Calculations on gaseous Ru(PhEt)(chd) (name: (1,3-cyclohexadiene)(ethylbenzene)ruthenium) with ωB97M-V//ωB97X-D3(BJ) yield a Ru 4d share of the orbital emptied by vertical ionization of 50 %, a C 2p share of the orbital emptied by vertical ionization of 42 % and a root-mean-square radius of the orbital emptied by vertical ionization of 1.9 Å.
With ωB97M-V//ωB97X-D3(BJ), we obtain for gaseous RuOF (name: fluorooxoruthenium) (remark: a ground state's spin is unsure) a Ru 4d share of the orbital emptied by vertical ionization of 40 %, a Ru 5s share of the orbital emptied by vertical ionization of 35 %, a O 2p share of the orbital emptied by vertical ionization of 18 %, a share of the orbital emptied by vertical ionization that lies outside the free atoms' occupied shells of 5 % and a root-mean-square radius of the orbital emptied by vertical ionization of 1.5 Å.
Calculations on gaseous Ru(C6H6)(C4H6) (name: (benzene)(butadiene)ruthenium) with ωB97M-V//ωB97X-D3(BJ) yield a Ru 4d share of the orbital emptied by vertical ionization of 51 %, a C 2p share of the orbital emptied by vertical ionization of 41 %, a H 1s share of the orbital emptied by vertical ionization of 4 % and a root-mean-square radius of the orbital emptied by vertical ionization of 1.8 Å.
With ωB97M-V//ωB97X-D3(BJ), we obtain for gaseous Ru(allyl)2(cod) (name: bis(allyl)(1,5-cyclooctadiene)ruthenium) a Ru 4d share of the orbital emptied by vertical ionization of 48 %, a C 2p share of the orbital emptied by vertical ionization of 44 %, a H 1s share of the orbital emptied by vertical ionization of 5 % and a root-mean-square radius of the orbital emptied by vertical ionization of 1.9 Å.
Calculations on gaseous RuF2(CO)2 (name: dicarbonyldifluororuthenium) with ωB97M-V//ωB97X-D3(BJ) (remark: a ground state's spin is unsure) yield a Ru 4d share of the orbital emptied by vertical ionization of 50 %, a F 2p share of the orbital emptied by vertical ionization of 31 %, a O 2p share of the orbital emptied by vertical ionization of 10 %, a C 2p share of the orbital emptied by vertical ionization of 6 % and a root-mean-square radius of the orbital emptied by vertical ionization of 1.7 Å.
Calculations on gaseous RuCl2(CO) (name: carbonyldichlororuthenium) with ωB97M-V//ωB97X-D3(BJ) yield a Ru 4d share of the orbital emptied by vertical ionization of 47 %, a Cl 3p share of the orbital emptied by vertical ionization of 45 %, a O 2p share of the orbital emptied by vertical ionization of 5 % and a root-mean-square radius of the orbital emptied by vertical ionization of 2.0 Å.
Calculations on gaseous Ru(C2H4)(CO)2 (name: dicarbonyl(ethylene)ruthenium) with ωB97M-V//ωB97X-D3(BJ) yield a Ru 4d share of the orbital emptied by vertical ionization of 78 %, a C 2p share of the orbital emptied by vertical ionization of 11 %, a O 2p share of the orbital emptied by vertical ionization of 8 % and a root-mean-square radius of the orbital emptied by vertical ionization of 1.4 Å.